First-principles data

Formula  Symmetry  Theory  α$_c$ (300 K, r²SCAN) [ppm/°C]
TiTaAuN  P-3m1  r²SCAN, quasi-harmonic to first order  8.9